Computed values

| Compound | Space group | Theory | Result |
|---|---|---|---|
| Nd2SnS5 | Pbam | r2SCAN | mean Bader charge (Nd) 1.97 e; mean Bader charge (Sn) 1.69 e; mean Bader charge (S) -1.13 e |
| C2H8I2N4S2 | C2/c | r2SCAN+rVV10 | mean Bader charge (C) 1.08 e; mean Bader charge (H) 0.47 e; mean Bader charge (N) -1.30 e; mean Bader charge (S) -0.07 e; mean Bader charge (I) -0.29 e |
| AuZn5Ga2 | Cm | r2SCAN | mean Bader charge (Au) -0.86 e; mean Bader charge (Zn) 0.15 e; mean Bader charge (Ga) 0.07 e |
| Mg4IrPd3 | P4/mmm | r2SCAN | mean Bader charge (Mg) 1.59 e; mean Bader charge (Ir) -2.18 e; mean Bader charge (Pd) -1.40 e |